Calculated properties

Q: What does HSE06@PBE give for a 2D sheet of CdI2-type HfSe2 (4 layers)?
A: The ionization energy is 5.88 eV.

Q: What does HSE06@PBE give for wurtzite CdSe(10-10) surface (14.9 Å film)?
A: The computed band gap is 1.81 eV.
Experimentally, bulk CdSe (α, P63mc) has a band gap of 1.74 eV (298 K).

Q: What does PBEsol give for sulvanite-type Cu3TaSe4 (space group P-43m)?
A: The static dielectric constant is 7.8.

Q: What does PBEsol give for CoPt2Ni2 (space group Imm2)?
A: The volume is 12.5 Å³ per atom.